Simulation summary

Zn_W in a-W$_{39}$Si$_{23}$N$_{38}$ (site average) was studied in RPBE on r2SCAN geometries (remark: not checked against measurements; a learned potential made the glass; some hops don't start from their lowest state; sites were chosen for an easy hop of the host's atom), where its migration barrier into a neighboring W vacancy equals 0.49 eV.
A $\mathrm{La_{Hf}}$-$\mathrm{Mg_{Hf}}$ pair in orthorhombic hafnium oxide (#29) (charge 0, spin 1/2, about C1 symmetry, nucleus: O with 2 Hf at 2.03 Å and 1 La at 2.37 Å, 2.54 Å from the atom with the most spin) was studied in HSE06 (remark: the electron may be partly the host's own), where its ¹⁷O principal hyperfine coupling constant (smallest in magnitude) equals 0.48 MHz, its ¹⁷O A-tensor eigenvalue of intermediate magnitude equals 0.74 MHz, its largest-magnitude principal value of the ¹⁷O hyperfine tensor equals -41.1 MHz and its core contribution to the ¹⁷O Fermi contact term equals 11.7 MHz.
An O atom (bonded to 4 In; 2.59 Å from the defect) at an O vacancy holding one H (charge +1; as H on metal; the missing O was bonded to 3 In and 1 Ga; nearest metals In at 2.3 Å, In at 2.4 Å, Ga at 2.4 Å, In at 2.5 Å and Ga at 2.8 Å) in amorphous indium gallium zinc oxide with an atomic ratio of In:Ga:Zn = 2:3:1 was studied in r2SCAN (remark: such values missed their lab check; a learned potential made the glass; the sign means little, as η is near 1), where its nuclear quadrupole coupling constant C_Q of ¹⁷O equals -2.58 MHz and its quadrupolar asymmetry equals 0.92.
(Zn, Hf) co-doped layered hexagonal Al$_{0.75}$Sc$_{0.25}$N with 8.33% Zn and 8.33% Hf on the cation sites, layers held flat (σ = 0, single SQS configuration, Al$_{28}$Sc$_{12}$Hf$_4$Zn$_4$N$_{48}$) was studied in PBEsol (remark: not checked against measurements), where its total energy difference with respect to the wurtzite phase equals 44.9 meV per formula unit.
Within HISS, a Si dangling bond (backed by two Si and one O) with added OH near the interface of SiO2 on Si0.75Ge0.25(001) strained to Si (0.8 Å from interface 2 on the Si$_{0.75}$Ge$_{0.25}$ side) (remark: one site in one model; the site was built around H, so may be tight; a lower structure may be missing; not checked against measurements) is found to have a reaction energy for passivation exchanging atoms with gas-phase O$_2$ and H$_2$, Fermi level at mid-gap of Si$_{0.75}$Ge$_{0.25}$, exothermic negative of -4.23 eV and a passivation energy ΔE$_{pass}$ with H$_2$O as precursor and 1/2 H$_2$ as by-product (negative = exothermic), E$_F$ at midgap of Si$_{0.75}$Ge$_{0.25}$ of -1.47 eV.
A $\mathrm{Hg_{Ge}}$ center in rutile germanium dioxide (spin-polarized, total moment 1 μB at charge state -1 and 0 μB at charge state -2) was studied in HISS (remark: such values missed their lab check), where its PL band width W(0 K) for electron capture by the -1 state equals 0.69 eV and its emission bandwidth at 0 K for hole capture by a center of charge -2 equals 0.62 eV.
Within HSE06, a $\mathrm{Be_{In}}$ center in bixbyite indium oxide (charge +1, spin 1, on the In site with 6 O at a mean 2.19 Å, about C1 symmetry, nucleus: O with 4 In at 2.16 to 2.29 Å, 2.62 Å from the atom with the most spin) (remark: a lower, rearranged state exists) is found to have a ¹⁷O isotropic hyperfine coupling constant of -8.03 MHz, an anisotropic part b of the ¹⁷O hyperfine interaction (A∥ = a$_{iso}$ + 2b) of -8.53 MHz, a C$_Q$(¹⁷O) of -1.26 MHz, a η$_{EFG}$ of 0.28, an atomic spin population (Voronoi partitioning) of 0.096 electrons and a N$_s$↑ − N$_s$↓ in the atom's PAW sphere of 0.003 electrons.
Within r2SCAN, O on S's site next to Se on S's site in 2H-MoS2 (P63/mmc) (2H polytype, at the measured lattice, charge 0) is found to have a net atomic charge from Bader analysis for one Mo atom 3.5 Å from the center of the defect of 1.39 e, a net atomic charge from Bader analysis for one Mo atom 3.6 Å from the center of the defect of 1.22 e, an average net Bader charge of 2 sulfur atoms at a distance of 4.1 Å from the defect centre of -0.63 e, an average net Bader charge of 2 sulfur atoms at a distance of 4.2 Å from the defect centre of -0.64 e and a net atomic charge from Bader analysis for one S atom 4.7 Å from the center of the defect of -0.63 e.
Within r2SCAN, an In atom (bonded to 5 O; 3.63 Å from the defect) at an O vacancy with one H 4.1 Å away (charge -1; as H on metal; the missing O was bonded to 3 In and 1 Ga; the metals nearest to the vacant site are In at 1.6 Å, In at 1.7 Å, In at 2.5 Å, In at 3.3 Å and In at 3.4 Å) in amorphous indium gallium zinc oxide with an atomic ratio of In:Ga:Zn = 4:1:1 (remark: such values missed their lab check, which had only other elements; a learned potential made the glass; it may ionize in a larger cell; metals trap two of the electrons, and in HSE06 such forms are almost never as stable as charge +1) is found to have a ¹¹⁵In NMR quadrupolar coupling parameter C_Q of -178 MHz and a quadrupolar asymmetry of 0.51.
Within r2SCAN, a $\mathrm{Ca_{Y}}$-$\mathrm{N_{O}}$ pair in cubic yttrium oxide (#206) (minimum-energy configuration at every charge state) (remark: the supercell may bias an open shell's anisotropy; not checked against measurements) is found to have a lowest (most negative or least positive) strain derivative of the formation energy among defect orientations, (001) biaxial tension, charge state +1, Fermi level at the valence band maximum of -98 meV/%, a max. slope of formation energy vs. (001) biaxial tensile strain across orientational variants of the defect, q = +1, E$_F$ = VBM of 72 meV/%, a minimum ∂E$_{form}$/∂ε over orientations, uniaxial tension along [110] with lateral relaxation, charge state +1, Fermi level at E$_v$ of -48 meV/% and a maximum strain derivative of the defect formation energy over orientations, uniaxial tension along [110], charge state +1, Fermi level at the VBM of 72 meV/%.
An O atom (bonded to 2 Ga and 1 Zn at 1.82 to 1.95 Å) (the lower in coupling of 2 such) in a-Ga-Zn-O (cation ratio Ga:Zn = 1:1) (sample 6, generated by quenching, no defect introduced) was studied in r2SCAN with semicore states (remark: such values missed their lab check; a learned potential made the glass), where its nuclear quadrupole coupling constant C_Q of ¹⁷O equals 5.64 MHz.
Within r2SCAN + T-matrix and Boltzmann transport, a $\mathrm{B_{i}}$ center in gallium phosphide (charge state +1, free-carrier scattering neglected, defect concentration 1 × 10²⁰ cm⁻³) (remark: this method missed its lab check on dopants that give free carriers; the defect's scattering is probably a little low) is found to have a κ$_{lat}$ at 300 K with boundary scattering (L = 20 nm) of 5.87 W/(m·K), a κ$_{lat}$ at 300 K with boundary scattering (L = 100 nm) of 11.0 W/(m·K) and a κ$_{lat}$ at 300 K with boundary scattering (L = 1000 nm) of 16.9 W/(m·K).
Within BEEF-vdW on rev-vdW-DF2 geometries, an ordered monolayer of the phosphonic acid C4H11O3P (R-PO(OH)2 → RPO3H* + H*, R = butyl, H* on a surface anion) on adsorbate-free RuO$_2$(110) (5.1 molecules per square nanometre, with 2 in the computational cell) (remark: this kind of calculation missed its lab check; r2SCAN+rVV10's magnetism here may be an artefact; such changes were mostly too negative; not every molecule is bonded to the surface; a proton has passed between the heads, so the equation gives their average form; without spin, though the layer may be magnetic) is found to have a WF shift vs. uncoated substrate of -0.47 eV.
Within r2SCAN-D4/SMD//B3LYP-D4 with no outer waters, the aqueous conversion of [Hf(C4H2O4)(OH)2(H2O)5] (dodecahedral, singlet, ligand bound by 1 carboxyl O) to [Hf(C4H2O4)(OH)2(H2O)2] (octahedral, singlet, ligand bound by 2 carboxyl O) (balanced by liquid water; ligand, in any protonation state: maleate) (remark: not checked against measurements) is found to have a ΔG⦵ at 25 °C of -24.0 kJ/mol.
gaseous SbMe2(tBu) (name: (tert-butyl)dimethylantimony) was studied in ωB97X-D3(BJ), where its charge on the Sb atom from Hirshfeld population analysis (HPA) equals 0.25 e, its charge per CH3 ligand (Hirshfeld) equals -0.09 e and its net charge on the tert-butyl ligand from Hirshfeld population analysis equals -0.07 e.
Within r2SCAN, a Si vacancy near the interface of SiO2 on Si(001) (model 3) (4.9 Å into the Si from interface 1, at a site bonded to 4 Si) (remark: one site in one model; one charge is only metastable; a nearby site is lower; a lower state of another sort isn't counted; a broken-symmetry spin state; the same calculation in HSE06 missed its lab check) is found to have a thermodynamic transition level ε(+1/0) relative to the Si valence band maximum of -0.01 eV.
Rh interstitial in a-SiBCN with 8% H (most stable site in each amorphous cell, cell-averaged) was studied in r2SCAN (remark: not checked against measurements; the glass is a bond-switching model; the guest binds to a flaw of the glass in some cells; charge or spin leaves the guest in some cells; an electronic state is unsure), where its ε(+1/-1) − E$_v$ equals 1.31 eV.
A $\mathrm{Al_{i}}$ center in alpha-alumina (#167) (total magnetic moment 1 μB for q = 0 and 0 μB for q = -1, metastable configuration at q = -1) was studied in HISS (remark: this method missed its lab check), where its acceptor ionization energy (0/-1) equals 8.25 eV and its E$_c$ − ε(0/-1) equals 1.19 eV.
Within LAK on r2SCAN geometries, a Zn atom (bonded to 4 O; 3.87 Å from the defect) at an O vacancy holding two H (charge 0; as two H on metals; the missing O was bonded to 1 Ga and 2 Zn; nearest metals Ga at 1.9 Å, Zn at 1.9 Å, Zn at 2.1 Å, Zn at 3.1 Å and Ga at 3.3 Å) in amorphous In-Ga-Zn oxide (In:Ga:Zn = 1:1:2) (remark: such values missed their lab check; a learned potential made the glass) is found to have a C_Q (e²qQ/h) of ⁶⁷Zn of -30.4 MHz.
Within optB86b-vdW on r2SCAN geometries, vacancy-mediated migration of lanthanum in cubic Os-Al compound OsAl (#221) (substitutional on the Al site, paired with V_Al) (remark: not checked against measurements; in the lowest pair an atom of Os has filled the Al vacancy and left its own site empty) is found to have a vacancy–solute binding energy, positive for attraction of 1.27 eV.
Within r2SCAN, a Zn atom (bonded to 4 O; to 3 O without the defect; 3.69 Å from the defect) at an O vacancy holding one H (charge +1; as H on metal; the missing O was bonded to 2 In and 1 Zn; nearest metals Zn at 1.8 Å, In at 2.0 Å, In at 2.3 Å, In at 3.2 Å and Zn at 3.5 Å) in a-In-Zn-O (cation ratio In:Zn = 1:2) (remark: such values missed their lab check; a learned potential made the glass) is found to have a C_Q (e²qQ/h) of ⁶⁷Zn of 43.6 MHz and a quadrupolar asymmetry of 0.08.
Within RPBE-D3//r2SCAN+rVV10, acetic acid adsorbed on bare Si(111), with adatoms and rest atoms (2×2) (coverage 0.65 per nm², reacted: 1 of its O on 1 Si, 1 of its C on 1 Si, inserted into a surface bond, and in the surface 1 Si-Si bond opened) (remark: the same calculation in r2SCAN+rVV10 missed its lab check; other products may be lower) is found to have a reactive adsorption energy relative to the gas-phase molecule (negative = exothermic) of -0.97 eV.
V_O with 2 added H near the a-La$_2$O$_3$/a-HfO$_2$ interface (0.5 angstroms inside the HfO$_2$ (amorphous) from interface 1) was studied in r2SCAN (remark: one site in one model; includes a wider rearrangement of the stack; the same calculation in HSE06 missed its lab check), where its (+2/0) charge transition level above the VBM of amorphous La$_2$O$_3$ equals 2.34 eV.
An O atom (bonded to 1 In and 2 Ga; 2.06 Å from the defect) at an O vacancy (charge +2; the missing O was bonded to 1 In and 2 Ga; nearest metals Ga at 1.8 Å, In at 1.9 Å, Ga at 2.9 Å, Ga at 3.2 Å and In at 3.7 Å) in amorphous In-Ga oxide (In:Ga = 1:1) was studied in r2SCAN (remark: such values missed their lab check; a learned potential made the glass), where its nuclear quadrupole coupling constant C_Q of ¹⁷O equals 6.18 MHz and its quadrupolar asymmetry equals 0.64.
monoclinic (P21/c) ZrO2 with C on 3.12% of the anion sites and compensating vacancies on 3.12% of the O sites (stress-free, Zr32C2O60 cell) was studied in PBEsol (remark: not checked against measurements), where its energy above the polar orthorhombic phase (Pca2_1) equals -43.8 meV per formula unit.
the reaction Ru(Me-amd)2(CO)2* → Ru(Me-amd)2(CO)* + CO* on Ru(10-15) precovered with 11.8 H per nm² (1.69 nm² cell, Me-amd: N,N'-dimethylacetamidinate) was studied in harmonic transition-state theory on optB88-vdW//rev-vdW-DF2 (remark: the same calculation in rev-vdW-DF2 missed its lab check on clean surfaces' barriers; an adsorbed state may be short-lived; DFT didn't follow the whole path; may be too fast, as any rise to the separated fragments isn't counted), where its log10 k$_f$(200 °C) in s⁻¹ equals 8.3, its log10 k$_f$(300 °C) in s⁻¹ equals 9.2 and its log10 k$_f$(400 °C) in s⁻¹ equals 9.7.
An O atom (bonded to 2 Ga and 1 Zn; 2.82 Å from the defect) at interstitial H (charge -1; as H on metal; nearest metals Ga at 1.7 Å, Zn at 1.7 Å, Ga at 2.6 Å, Zn at 2.9 Å and Zn at 3.3 Å) in a-Ga-Zn-O (cation ratio Ga:Zn = 1:2) was studied in LAK on r2SCAN geometries (remark: such values missed their lab check; a learned potential made the glass; usually not the lowest form at this charge; the sign means little, as η is near 1), where its nuclear quadrupole coupling constant C_Q of ¹⁷O equals 4.52 MHz.
Within HISS, interstitial C near the interface of amorphous HfO2 on amorphous In3GaZn2O8 (0.9 Å into the amorphous In3GaZn2O8 from interface 2, bonded to 3 O at charge +4, bonded to 1 In + 2 O at charge +2) (remark: one site in one model; shallow levels aren't counted; includes a wider rearrangement of the stack; its depth differs with its charge) is found to have a charge state stable throughout the band gap of amorphous In$_3$GaZn$_2$O$_8$ of 4 e.
MgAl2O4 (Fd-3m) (spinel structure, in tension along [100], other stresses relaxed) was studied in r2SCAN, where its true tensile stress at 1% strain equals 1.74 GPa, its true tensile stress at 2.5% strain equals 4.46 GPa, its true tensile stress at 5% strain equals 9.07 GPa, its true tensile stress at 7.5% strain equals 13.6 GPa, its true tensile stress at 10% strain equals 17.5 GPa and its true tensile stress at 12.5% strain equals 20.9 GPa.
Within LAK on r2SCAN geometries, As-doped ZnSe (F-43m, 6.9×10²⁰ cm⁻³, 3.12% of Se sites substituted) (non-SOC calculation, ordered array of neutral impurities, host at its undoped r2SCAN lattice constants) (remark: not checked against measurements; the mass is rough, as the band is strongly mixed) is found to have a doped-to-undoped band velocity ratio at the Fermi surface, corrected for supercell band folding of 0.96.
gaseous AlMe(SiH3) (name: methyl(silyl)aluminium) was studied in binary-encounter-Bethe (BEB) theory on G0W0 levels//ωB97X-D3(BJ) (remark: not checked against measurements), where its electron energy at the ionization cross section maximum equals 56 eV.
An ordered monolayer of the thiol C10H5F17S (R-SH → RS* + ½ H2, R = 1H,1H,2H,2H-perfluorodecyl) on bare Re(0001) substrate (3.05 molecules per square nanometre, with 1 in the computational cell) was studied in rev-vdW-DF2 (remark: not checked against measurements), where its SAM formation energy per molecule vs the unfunctionalized surface and gas-phase precursor (negative if exothermic) equals -2.72 eV, its area-normalized reaction energy with respect to the uncoated substrate and the vapor (negative values favorable) equals -8.3 eV/nm² and its bare-substrate work function equals 5.26 eV.